DFT results

With RPBE//r²SCAN+rVV10, we obtain for the reaction Zr(acnac)2* + Hacnac(g) → Zr(acnac)3* + H* (on O) (acnac = 4-iminopent-2-en-2-olate) at a top Zr atom (originally bonded to 6 O) on bare m-ZrO2(-111) surface (1.33 nm² cell) (remark: not checked against measurements; a state may be metastable; crowded by its periodic images; the last uptake includes an O atom's return to its site) a ΔE of ligand uptake of 1.04 eV.